Simulation summary

Compound  Symmetry  System  Theory  Remark  Result
baddeleyite-type HfO2  -  pair made of the H interstitial and the F interstitial, spin-polarized, total moment 1 μB at charge state +1 and 0 μB at charge state 0  HSE06 + one-dimensional multiphonon theory  the host also self-traps holes; from an extrapolated curve; near or past the s-wave limit, so it only shows fast capture; such values missed their lab check badly, and real capture can be far faster  direct NMP hole capture cross section, 300 K, charge state 0 5e-15 cm²; direct NMP hole capture cross section, 150 K, charge state 0 5.3e-15 cm²; direct NMP hole capture cross section, 450 K, charge state 0 4.7e-15 cm²; hole trapping coefficient at 300 K via direct multiphonon emission, trap charge state 0 prior to capture 3.3e-08 cm³/s; activation energy of the hole capture cross section near 300 K for charge state 0 0.00 eV
InGaZnO4  P2/m  P on O's site, with its cations ordered, on the O site with 2 Ga + 2 Zn neighbours at a mean 2.03 Å, net spin 0 μB at charge +1 and 1 μB at charge 0, in a metastable form at charge +1  DD-r²SCAN + one-dimensional multiphonon theory with HSE06 coupling  one charge is never the lowest (negative U); one vibration describes it poorly; from an extrapolated curve; other routes probably dominate; such values missed their lab check badly, and real capture can be far faster  direct multiphonon electron capture cross-section at 300 K, charge state +1 6e-20 cm²
α-Al2O3  R-3c  Ru dopant on an Al site, spin-polarized, total moment 3 μB at charge state +2 and 2 μB at charge state +1  HSE06 + one-dimensional multiphonon theory  depends on where the coupling is taken; such values missed their lab check badly, and real capture can be far faster  direct NMP hole capture cross section, 300 K, charge state +1 5.7e-20 cm²; direct NMP hole capture cross section, 150 K, charge state +1 7.4e-21 cm²; direct NMP hole capture cross section, 450 K, charge state +1 1.5e-19 cm²; hole trapping coefficient at 300 K via direct multiphonon emission, trap charge state +1 prior to capture 4.5e-13 cm³/s; activation energy of the hole capture cross section near 300 K for charge state +1 0.07 eV
beta-Si3N4  P63/m  Os on Si's site, net spin 1 μB at charge -3 and 2 μB at charge -4  DD-r²SCAN + one-dimensional multiphonon theory with HSE06 coupling  one charge is never the lowest (negative U); the spin is unsure; an unsure charge correction; the repulsion is overstated; such values missed their lab check badly, and real capture can be far faster  direct multiphonon electron capture cross-section at 300 K, charge state -3 2.5e-23 cm²